Computed values

compound	method	remark	Br-Si bond length of the adsorbed species [Å]	Si-I bond length of the adsorbed species [Å]
SiBrI3 adsorbed on Si-terminated C49-TiSi2(021) (axes a < c < b)	rev-vdW-DF2	some starts fell apart, so it may be short-lived	2.23	2.47